Simulation summary

Crystal  Symmetry  Case  Functional  Remark  Gallium-69 contact hyperfine constant [MHz]  ⁶⁹Ga anisotropic hyperfine parameter b (A∥ = a + 2b) [MHz]
wurtzite GaN  P63mc  interstitial W, charge +1, spin 1/2, about Cs symmetry, nucleus: Ga with 4 N at 1.88 to 1.96 Å, 3.51 Å from the atom with the most spin  r²SCAN on HSE06 geometries  the isotropic part lacks core polarization; in a test radical the isotropic part was over 25% off the all-electron value  65.1  3.02